| Crystal | System | Theory | Remark | log10 of the upper limit to the rate constant in s⁻¹ at 300 °C in 100 Pa of N2 |
|---|---|---|---|---|
| the gas-phase reaction AlH(N(CH3)2)2 → Al(N(CH3)2)2 + H | - | a collision-limit estimate on CCSD(T)//PBE0-D3(BJ) with Lindemann falloff | not checked against measurements | -16.5 |
| gas-phase reaction Al(CH3)F2 → Al(CH3)F + F | - | a collision-limit estimate on ωB97M(2)//PBE0-D3(BJ) with Lindemann falloff | not checked against measurements | -42.5 |
| the gas-phase reaction AlH2(iPr-amd) → AlH2(CH3CH(CH3)NC(CH3)NCHCH3) + CH3 | iPr-amd: N,N'-diisopropylacetamidinate | a collision-limit estimate on ωB97M(2)//PBE0-D3(BJ) with Lindemann falloff | not checked against measurements; a structure keeps a stray imaginary mode | -10.8 |
| gas-phase reaction MoOCl → MoO + Cl | - | a collision-limit estimate on ωB97M-V//PBE0-D3(BJ) with Lindemann falloff | not checked against measurements | -32.3 |
| gas-phase reaction MoOI4 → MoOI3 + I | - | a collision-limit estimate on ωB97M(2)//PBE0-D3(BJ) with Lindemann falloff | not checked against measurements | 5.9 |
| gas-phase reaction cyclo[C(CH3)(SiI3)CHCHCHCH] → MeCp + SiI3 | - | a collision-limit estimate on PBE0-D3(BJ) with Lindemann falloff | not checked against measurements | -1.9 |
| the gas-phase reaction CH2CO → CH2 + CO | - | a collision-limit estimate on ωB97M-V//PBE0-D3(BJ) with Lindemann falloff | not checked against measurements; the products need a change of spin | -17.1 |
| gas-phase reaction Al(N(CH3)2)(C2H5)2 → Al(C2H5)2 + N(CH3)2 | - | a collision-limit estimate on r²SCAN-D4//PBE0-D3(BJ) with Lindemann falloff | not checked against measurements | -13.4 |
| gas-phase reaction BH2N(CH3)2 → BH2N(CH2)(CH3) + H | - | a collision-limit estimate on ωB97M(2)//PBE0-D3(BJ) with Lindemann falloff | not checked against measurements | -18.6 |
| the gas-phase reaction CH3CHO → CH3CO + H | - | a collision-limit estimate on ωB97M-V//PBE0-D3(BJ) with Lindemann falloff | not checked against measurements | -17.6 |
| gas-phase reaction BH2Br → BH2 + Br | - | a collision-limit estimate on CCSD(T)//PBE0-D3(BJ) with Lindemann falloff | not checked against measurements | -28.3 |
| gas-phase reaction Si2Cl6 → 2 SiCl3 | - | a collision-limit estimate on PBE0-D3(BJ) with Lindemann falloff | not checked against measurements | -8.2 |